Simulation summary

Crystal & Space group & Method & Remark & Formation energy from the elements [eV per atom] \\
\hline
Mg₄TiAg₅ & P4/mmm & PET-OMat-S (machine-learned potential) & doubtful: it relaxed to a cell whose proportions differ from the given one's by over 8% & -0.18 \\